Computed values

Calculations on CaIn2O4 (Fd-3m) (-1.2% biaxial strain in the (001) plane) with r2SCAN+rVV10 yield a volume per atom of 14.1 Å³ per atom.